Computed values

formula; system; method; remark; bond dissociation energy at 0 K [eV]
reaction NiHCl(g) → NiCl(g) + H(g); -; r²SCAN-D4//ωB97X-D3(BJ); not checked against measurements; 2.71
reaction Ta(SH)₅(g) → Ta(SH)₄(g) + SH(g); -; ωB97M-V//ωB97X-D3(BJ); not checked against measurements; 2.43
reaction PbOF₂(g) → PbF₂(g) + O(g); -; ωB97M-V//ωB97X-D3(BJ); not checked against measurements; 0.44
reaction ZrCl₄(OH₂)(g) → ZrCl₄(g) + H₂O(g); -; PBE0-D3(BJ)//ωB97X-D3(BJ); not checked against measurements; 0.58
gas-phase dissociation SiMe2I2 → SiMe2I + I; -; CCSD(T)//ωB97X-D3(BJ); not checked against measurements; 3.24
reaction MoOF(g) → MoF(g) + O(g); -; ωB97M-V//ωB97X-D3(BJ); not checked against measurements; 6.32
the gas-phase dissociation CF3OCH3 → CF3OCH2 + H; parent molecule: methyl trifluoromethyl ether; CCSD(T)//ωB97X-D3(BJ); not checked against measurements; 4.28
the gas-phase dissociation H2S2 → HSS + H; parent molecule: disulfane; PBE0-D3(BJ)//ωB97X-D3(BJ); not checked against measurements; 2.96
gas-phase dissociation SiH3(dmae) → SiH3 + dmae; dmae: 2-dimethylaminoethoxo; PBE0-D3(BJ)//ωB97X-D3(BJ); not checked against measurements; 4.39
reaction Hf(OH)₃(g) → Hf(OH)₂(g) + OH(g); -; B2GP-PLYP-D3(BJ)//ωB97X-D3(BJ); not checked against measurements; 5.46
gas-phase dissociation AlMePh → AlMe + Ph; -; CCSD(T)//ωB97X-D3(BJ); not checked against measurements; 2.32
reaction RhI₂(g) → RhI(g) + I(g); -; PBE0-D3(BJ)//ωB97X-D3(BJ); "not checked against measurements; a ground state's spin is unsure"; 2.11
reaction AgF₂(g) → AgF(g) + F(g); -; ωB97M-V//ωB97X-D3(BJ); not checked against measurements; 1.92
the gas-phase dissociation RuCl3Br → RuCl2Br + Cl; -; ωB97M-V//ωB97X-D3(BJ); "not checked against measurements; a ground state's spin is unsure"; 2.38
reaction BO(OH)(g) → BO(g) + OH(g); -; CCSD(T)//ωB97X-D3(BJ); not checked against measurements; 6.06
reaction RuH₂F₂(g) → RuHF₂(g) + H(g); -; B2GP-PLYP-D3(BJ)//ωB97X-D3(BJ); not checked against measurements; 2.35
the gas-phase dissociation CHClBrI → CHBrI + Cl; -; r²SCAN-D4//ωB97X-D3(BJ); not checked against measurements; 2.98
gas-phase dissociation NiH(dmap) → NiH + dmap; dmap: 1-dimethylamino-2-propoxo; PBE0-D3(BJ)//ωB97X-D3(BJ); not checked against measurements; 3.54
reaction AlHCl₂(g) → AlCl₂(g) + H(g); -; r²SCAN-D4//ωB97X-D3(BJ); not checked against measurements; 3.38
reaction ZrHF₂(g) → ZrF₂(g) + H(g); -; ωB97M-V//ωB97X-D3(BJ); "not checked against measurements; a ground state's spin is unsure"; 3.27
gas-phase dissociation ZnMe(NSi2H6) → ZnMe + NSi2H6; -; B2GP-PLYP-D3(BJ)//ωB97X-D3(BJ); not checked against measurements; 4.17
the gas-phase dissociation WOBr4 → WOBr3 + Br; -; r²SCAN-D4//ωB97X-D3(BJ); not checked against measurements; 2.36
gas-phase dissociation AlH2(NHtBu) → AlH(NHtBu) + H; -; PBE0-D3(BJ)//ωB97X-D3(BJ); not checked against measurements; 3.40
gas-phase dissociation Ru(CO)2(CNMe) → Ru(CO)(CNMe) + CO; CNMe: methyl isocyanide; B2GP-PLYP-D3(BJ)//ωB97X-D3(BJ); "not checked against measurements; a ground state's spin is unsure"; 1.94
gas-phase dissociation RhCp(C2Me2)(CO) → RhCp(C2Me2) + CO; C2Me2: 2-butyne; r²SCAN-D4//ωB97X-D3(BJ); not checked against measurements; 1.50
gas-phase dissociation TaCl2(NMe2) → TaCl(NMe2) + Cl; -; ωB97M-V//ωB97X-D3(BJ); "not checked against measurements; a ground state's spin is unsure; spin-contaminated"; 4.84
reaction SiH₂(PH₃)(g) → SiH₂(g) + PH₃(g); -; ωB97M-V//ωB97X-D3(BJ); not checked against measurements; 0.92
reaction SnBrI₃(g) → SnBrI₂(g) + I(g); -; ωB97M-V//ωB97X-D3(BJ); not checked against measurements; 2.22
the gas-phase dissociation SiF3O → SiOF2 + F; -; r²SCAN-D4//ωB97X-D3(BJ); not checked against measurements; 4.30
reaction WCl₅(OH₂)(g) → WCl₄(OH₂)(g) + Cl(g); -; B2GP-PLYP-D3(BJ)//ωB97X-D3(BJ); not checked against measurements; 2.79
gas-phase dissociation S(OH)(OiPr) → S(OH) + OiPr; -; CCSD(T)//ωB97X-D3(BJ); not checked against measurements; 2.86
gas-phase dissociation PCl2(NHtBu) → PCl(NHtBu) + Cl; -; B2GP-PLYP-D3(BJ)//ωB97X-D3(BJ); not checked against measurements; 3.40